First-principles data

HBr adsorbed on bare Nb(110), coverage 0.81 per nm², intact; r2SCAN+rVV10 (remark: at best metastable, as a reacted form is lower in r2SCAN+rVV10); d_min(Br_ads-Nb_surf): 2.81 Å; maximum adsorption-induced Br–H bond length change: 0.030 Å
Ti3AlC(001)/a-HfO2/Ti3AlC(001) MIM structure, added N atom (bonded to 3 Ti at 2.01 to 2.34 Å, 2 Al at 2.07 to 2.09 Å and 1 Hf at 2.34 Å; 0.3 Å outside the electrode's outer plane) at interstitial N (0.3 Å outside the electrode's outer plane) in a stack; LAK ΔSCF on r2SCAN geometries (remark: atoms' shifts narrowly missed their lab check; one small model of the interface; the stack's own moments are left out; the oxide's binding energies are probably too high); N 1s CEBE (zero at E_F, scale calibrated to one measured line): 397.04 eV
C grain-boundary diffusion in fcc Ir along the Σ5 (310)[001] symmetric tilt boundary; GGA-PBEsol (remark: the same calculation in r2SCAN missed its lab check); segregation energy referenced to the solute's lowest-energy site in bulk Ir (negative values favor segregation): -1.85 eV
the reaction HCOOH* → HCO* + OH* on Ru(0001) precovered with 11.8 F per nm², 1.02 nm² cell; rev-vdW-DF2 (remark: this method missed its lab check on clean surfaces' barriers; the barrier may be too high, as the path starts above the reactants' lowest state); forward activation barrier from the adsorbed reactant: 2.03 eV; reverse E_a relative to isolated adsorbed products: 0.44 eV; E_TS − E(gas-phase reactant): 0.68 eV; difference in gas-referenced transition-state energy between the covered and clean surfaces (covered − clean): 1.26 eV
gaseous NbCl4(NHtBu), name: (tert-butylamido)tetrachloroniobium; binary-encounter-Bethe (BEB) theory on Hartree-Fock orbitals with an ωB97M-V threshold (remark: not checked against measurements); total ionisation cross section σ_ion for 70 eV electrons: 27.5 Å²; total ionisation cross section σ_ion for 100 eV electrons: 26.9 Å²; total ionisation cross section σ_ion for 200 eV electrons: 21.3 Å²; total ionisation cross section σ_ion for 500 eV electrons: 12.5 Å²; total ionisation cross section σ_ion for 1000 eV electrons: 7.54 Å²
amorphous InGaZnO4 of low density (4.75 g/cm³), O atom (bonded to 2 In and 2 Zn; 2.68 Å from the defect) at an O vacancy (charge +2; the missing O was bonded to 3 In and 1 Ga; nearest metals In at 2.0 Å, In at 2.2 Å, Ga at 2.4 Å, In at 2.8 Å and Zn at 3.6 Å); HSE06 on r2SCAN geometries (remark: such values missed their lab check; a learned potential made the glass; includes a lasting rearrangement of the glass; the sign means little, as η is near 1); ¹⁷O quadrupole coupling C_Q (eQV_zz/h): -3.86 MHz
α-cristobalite SiO2(101) surface with 4.9 single silanol groups per nm², loss peak (mostly the O-H stretch of weakly hydrogen-bonded OH bonded to Si) in the infrared difference spectrum (after less before, reacting groups only, field normal to the surface, 20 cm-1 line width) of the step O-SiH3* + H2O → O-SiH2(OH)* + H2 (earlier: SiH3(NiPr2) binds at O-H and loses NiPr2 as HNiPr2), 1.6 nm² cell; r2SCAN+rVV10 (remark: not checked against measurements; the product may have lower forms); decrease in IR intensity per cell (single-line equivalent, matched by peak height): 44 km/mol
Σ7 (0001) twist grain boundary in hcp Ti; r²SCAN (remark: not checked against measurements); energy per unit area to cleave the defect-free crystal along the boundary planes: 3.95 J/m^2
HfSiO4 [I41/amd], P on Si's site next to Y on Hf's site, charge +1, spin 1/2, about Cs symmetry, nucleus: Y with 8 O at 2.19 to 2.48 Å, part of the defect, 2.48 Å from the atom with the most spin; DD-PBE0 on HSE06 geometries (remark: the isotropic part lacks core polarization); ⁸⁹Y Fermi contact coupling a_iso: 2.58 MHz; anisotropic ⁸⁹Y hyperfine parameter b (A∥ = a + 2b): 0.04 MHz
amorphous In-Ga-Zn-O (In:Ga:Zn = 1:3:6), O atom (bonded to 1 Ga and 3 Zn; 3.29 Å from the defect) at interstitial H (charge +1; as a hydroxyl; nearest metals Ga at 2.2 Å, Zn at 2.3 Å, Zn at 2.3 Å, Zn at 2.7 Å and Zn at 2.8 Å); HSE06 on r2SCAN geometries (remark: such values missed their lab check; a learned potential made the glass; includes a lasting rearrangement of the glass); ¹⁷O quadrupole coupling C_Q (eQV_zz/h): 5.82 MHz
interstitial O near the interfaces of Hf0.5Zr0.5O2 on an interfacial SiO2 layer on Si(001), 0.3 Å into the amorphous Hf0.5Zr0.5O2 from interface 2, the first interface of SiO2 with Hf0.5Zr0.5O2, bonded to 1 Hf + 1 O + 1 Zr at charge 0, bonded to 1 Si + 1 Zr at charge -2; HSE (remark: one site in one model; one charge is only metastable; the defect moves or rebonds away from this site; this method missed its lab check; includes rebonding); mass-weighted atomic displacement on charge capture or emission, ΔQ (0/-2): 7.8 amu^½ Å
single Zn adatom at a close-packed step on vicinal Cu(100); transition-state theory on r2SCAN+rVV10 (remark: this method missed its lab check on barriers); adatom jump rate per path on the terrace at 25 °C: 410000 s⁻¹; adatom jump rate per path on the terrace at 100 °C: 1.1e+07 s⁻¹; adatom jump rate per path on the terrace at 250 °C: 4.2e+08 s⁻¹; adatom jump rate per path on the terrace at 400 °C: 3.2e+09 s⁻¹
single interstitial Si atom in a-Ti37Al27C36, relaxed from the largest voids, mean over sites; RPBE on r2SCAN geometries (remark: the same calculation in r2SCAN missed its lab check; a learned potential made the glass; an estimate, as the glass settled further at some sites; single hops understate the barrier to diffusion); saddle-point energy of the lowest-barrier hop relative to bulk Si: 1.42 eV
magnesium oxide, Ti–Na complex (Ti_Mg–Na_Mg), charge 0, spin 1/2, about Cs symmetry, nucleus: Ti with 6 O at 1.98 to 2.12 Å, part of the defect and with the most spin; PBEsol on HSE06 geometries (remark: transition-metal guests' couplings missed their lab check; much of the isotropic part may be the PAW potential's error; the orbital term is left out, and may be large); ⁴⁷Ti isotropic hyperfine coupling constant: 34.5 MHz
a bilayer of WSSe (Se-W-S from the bottom) on WSSe (S-W-Se from the bottom) in AbA BcB stacking, at +2% biaxial strain, sites lettered from the bottom, anions in capitals; r2SCAN+rVV10 (remark: not checked against measurements); vacuum-aligned VBM at Γ (upper-side vacuum): -5.722 eV; fraction of the VBM probability density in layer 1 from the bottom: 44 %; fraction of the VBM probability density in layer 2 from the bottom: 56 %; E_CBM(K) − E_vac (top side): -4.557 eV; layer-projected weight of the conduction band minimum (CBM) on layer 1 from the bottom: 100 %; layer-projected weight of the conduction band minimum (CBM) on layer 2 from the bottom: 0.00 %
4H-silicon carbide, C–C complex (C_Si–C_Si), 4H polytype, charge +1, C1 symmetry, local vibrational mode: the 4th highest of 5, in a phonon gap; r²SCAN (remark: its lab check passed, but had no case like this); ¹²C→¹³C isotope shift of the harmonic frequency with both defect C atoms substituted: -3.6 cm-1
hydroxylated α-Al2O3(0001) slab bearing 15.3 bridging OH per square nanometer of surface, band of the Al-O stretch of O bonded to two Al and Ru (mixed with the Ru-O stretch of O bonded to two Al and Ru; one mode per cell) at the reacting site after the step O-H* + RuCp2 → O-Ru(C5H5)* + CpH, 1.4 nm² cell; GGA-PBEsol (remark: such values missed their lab check in r2SCAN+rVV10; the product may have lower forms); harmonic frequency ω: 746 cm-1
gas–solid reaction 5 MoI4(g) + 16 SiH2I2(g) → Mo5Si3(s) + 13 SiI4(g) + 16 H2(g); RPBE//rev-vdW-DF2 (remark: this method missed its lab check, putting depositions too far uphill); electronic energy of reaction: -7.99 eV; Gibbs free energy change at 200 °C for gaseous reactants and products each at 1 bar: -10.11 eV; Gibbs free energy change at 300 °C for gaseous reactants and products each at 1 bar: -10.46 eV; Gibbs free energy change at 400 °C for gaseous reactants and products each at 1 bar: -10.83 eV
fragmentation of adsorbed Si2H6 into adsorbed SiH3SiH2 and one hydrogen adatom on the Si-terminated (111) face of C54 TiSi2 precovered with fluorine at an areal density of 15.4 atoms/nm², 1.36 nm² cell; harmonic transition-state theory on rev-vdW-DF2 (remark: this method missed its lab check on clean surfaces' barriers; the layer has a lower arrangement that the search missed; the surface itself rearranges; counts from the reactant's rearranged layer; the top may be too high, as its layer is in a higher form than the reactant's; may include a further rebuilding of the surface); decadic logarithm of the reactive sticking coefficient at 300 °C in the absence of blocking by the layer: -15.1
Σ3 (111)[1-10] symmetric tilt grain-boundary diffusion of the substitutional Cl–vacancy pair, vacancy on Al sites, in CsCl-type RhAl; RPBE (remark: not checked against measurements); migration barrier along [1-10]: 1.67 eV; migration barrier along [11-2]: 1.67 eV; lowest-direction migration energy relative to bulk: -0.32 eV; migration barrier in the easiest direction minus the bulk's, plus the segregation energy: -1.95 eV
clean InAs (110), reaction N (adatom) + As (top layer) → N (top layer) + As (adatom) (incorporation of an adatom), 1.57 nm² cell; r2SCAN+rVV10 (remark: includes a rearrangement of the surface); d_avg(N–host) for the bonds of top-layer N: 2.09 Å
NH3* dissociation to NH2* and H* on the PhEt-covered Mo(321) surface (1.2 PhEt/nm²), 1.67 nm² cell, PhEt: ethylbenzene; rev-vdW-DF2 (remark: this method missed its lab check on clean surfaces' barriers); forward activation barrier from the adsorbed reactant: 0.55 eV; reverse E_a relative to isolated adsorbed products: 2.02 eV
SiHI2_ad on the Si termination of tetragonal MoSi2(112) already bearing Cl adatoms at an areal density of 8.1 nm⁻², 1.24 nm² cell; rev-vdW-DF2 (remark: the surface itself rearranges; the layer rearranges into a higher form than its reference, and a lower one may exist; the layer has a lower arrangement that the search missed; may include a further rebuilding of the surface); sum of net atomic Bader charges over the adsorbate: 0.11 e; change in surface work function after adsorption: -0.10 eV; highest adsorbate normal-mode frequency (harmonic approximation): 2141 cm-1
β-Si3N4(0001) with 6.0 NH2 and 6.0 NH per nm², etch step (*N)2(*NH)HfF + HF(g) → (*N)2HfF2···*NH2 (HF adding across the Hf-N back bond (to *NH); Hf in place of the reacting Si atom; the site also has a dative bond to *NH), 1.50 nm² cell; r2SCAN+rVV10 (remark: not checked against measurements); binding energy of the reactant to the surface (negative if bound): -0.82 eV; relative energy of the product (separated reactants = 0): -1.74 eV
amorphous In-Zn oxide (In:Zn = 1:5), Zn atom (bonded to 4 O at 1.91 to 2.06 Å), defect-free, quenched sample 5; HSE06 on r2SCAN geometries (remark: such values missed their lab check; a learned potential made the glass); ⁶⁷Zn NMR quadrupolar coupling parameter C_Q: 16.6 MHz
beryllium- and germanium-codoped wurtzite GaN, with 8.33% and 8.33% of cation sites occupied, respectively, stress-free, one quasi-random Ga40Be4Ge4N48 cell, uniform polarization reversal through the layered hexagonal structure; LDA (remark: not checked against measurements); switching barrier E_b: 448.2 meV per formula unit; E_reversed − E_initial (dopants fixed in place): -0.9 meV per formula unit; switched charge density along c divided by two (P_s): 139.1 μC cm⁻²
hydroxylated m-HfO2(-111) slab with 2.3 singly coordinated and 2.3 bridge-bonded OH groups per nm² of surface, surface O atom (bonded to 2 Hf; 0.7 Å below the adsorbate-free surface's top heavy atom) beside the adsorbed product of the step O-H* + O-MoO2Cl* → (O)2MoO2* + HCl (earlier: MoO2Cl2 binds at O-H and loses Cl as HCl), coverage 0.76 per nm²; PBEsol ΔSCF on r2SCAN+rVV10 geometries (remark: its lab check passed, but had no case like this; the product may have lower forms); O 1s BE (vs. E_vac of the adsorbate-free surface, one-point calibration to experiment): 534.40 eV; XPS chemical shift of O 1s from the substrate component: -0.95 eV
vacuum-separated HfO2 (101) slab containing 6 cation planes and constructed from the tetragonal structure (space group P42/nmc), indexed on a 3.6 × 3.6 × 5.2 Å cell, with 2 H2O taken up on each face, doped with 2 La for Hf and 1 O vacancy per 45 Å² cell, dopants in the middle layers; PBEsol on r2SCAN+rVV10 geometries (remark: not checked against measurements; the doped film is only metastable; sensitive to the arrangement of H; its sign can depend on which middle layer the dopants took); doping-induced shift in the vacuum-level offset (high-E_vac side minus low-E_vac side, as assigned before doping): -0.58 eV
a 2-atom Re cluster on Ag(111), lowest form found, unreacted with the surface; r2SCAN+rVV10 (remark: this method missed its lab check); energy gain per atom on clustering of isolated adatoms (positive if clustering is favorable): 1.34 eV; E_detach (one atom to an isolated adatom): 2.67 eV; formation energy per atom relative to the bulk metal: 4.41 eV; per-atom atomisation energy of the adsorbed cluster into gas-phase atoms, leaving the clean slab: 3.55 eV
the reaction acac* + H2O2* → Hacac* + OOH* on Pt(111), Hacac: acetylacetone (enol), acac: acetylacetonate; harmonic transition-state theory on r2SCAN+rVV10//rev-vdW-DF2 (remark: the same calculation in rev-vdW-DF2 missed its lab check on barriers); log10 of the backward rate constant in site⁻¹ s⁻¹ at 300 °C and unit coverages: 13.0
the aqueous cleavage of the Y-O bond of Y(OH)2(H2O)-OY(OH)2(H2O) (a cluster model of Y2O3) by acid hydrolysis with H3O⁺, 3 further explicit waters, etchant at 1 mol/L, hydrolysis; ωB97M-V/SMD//B3LYP-D4 (remark: this method missed its lab check; the metal has fewer neighbors than in many solids, so may react far more easily than its film; the metal may hold too few waters; ωB97M-V's barriers on metals are below measured ones; forms with a further bridge, which can be much lower, were left out); ΔG‡ at 25 °C (maximum rise in G from the reactants or any prior minimum): 44.3 kJ mol⁻¹; base-10 logarithm of the per-bond Eyring rate in s⁻¹ at 25 °C and an etchant concentration of 1 mol L⁻¹: 5.0
water attack on cluster-modeled Ta2O5 (TaO(OH)2-OTaO(OH)2) with Ta-O bond rupture in aqueous solution, no further explicit waters, etchant at 1 mol/L, hydrolysis; ωB97M-V/SMD//B3LYP-D4 (remark: this method missed its lab check; the change with temperature is unreliable; the metal has fewer neighbors than in many solids, so may react far more easily than its film; the metal may hold too few waters; ωB97M-V's barriers on metals are below measured ones; forms with a further bridge, which can be much lower, were left out); ΔG‡ at 80 °C (maximum rise in G from the reactants or any prior minimum): 48.2 kJ mol⁻¹; log10 of the Eyring rate constant per bond (s⁻¹) in pure water at 80 °C: 5.7; ΔG‡ at 160 °C (maximum rise in G from the reactants or any prior minimum): 49.7 kJ mol⁻¹; log10 of the Eyring rate constant per bond (s⁻¹) in pure water at 160 °C: 7.0